According to rev-vdW-DF2, the bond-breaking step CHC* → C2* + H* on fluorine-precovered ruthenium (0001), 11.8 F nm⁻² (simulation cell of 1.02 nm² in the surface plane) (remark: this method missed its lab check on clean surfaces' barriers; the layer rearranges into a higher form than its reference, and a lower one may exist) has a forward barrier Ea,fwd, referenced to the adsorbed reactant of 1.88 eV, an Ea of the reverse step, with the products adsorbed apart as the reference of 0.35 eV and a change in transition-state energy from the clean surface, with both energies relative to the gas of 2.52 eV.